First-principles data

| Crystal | Symmetry | Theory | Result |
|---|---|---|---|
| tetragonal Ge1 Pt6 Sn1 | P4/mmm, tetragonal | r2SCAN | DOS(E_F) 0.32 per eV per atom |
| tetragonal Ca2 Pt4 Sb1 Sn3 | P-4m2, tetragonal | r2SCAN | partial DOS of Ca 3d states at E_F per eV and Ca atom 0.31; partial DOS of Pt 5d states at E_F per eV and Pt atom 0.27; partial DOS of Sn 5s states at E_F per eV and Sn atom 0.071; partial DOS of Sn 5p states at E_F per eV and Sn atom 0.46; partial DOS of Sb 5s states at E_F per eV and Sb atom 0.069; partial DOS of Sb 5p states at E_F per eV and Sb atom 0.25 |
| tetragonal Ni1 Pt3 Si4 Sr2 | P-4m2, tetragonal | r2SCAN | L* (CIELAB colour) 81; CIELAB a* (+ red, − green) 0.00; CIELAB yellow-blue coordinate b* 12; chroma (C*_ab) 12 |
| monoclinic As4 Ni4 V1 Zr2 | Pm, monoclinic | r2SCAN | mean atoms-in-molecules (AIM) charge on Zr 1.61 e; mean atoms-in-molecules (AIM) charge on V 1.12 e; mean atoms-in-molecules (AIM) charge on Ni -0.19 e; mean atoms-in-molecules (AIM) charge on As -0.89 e |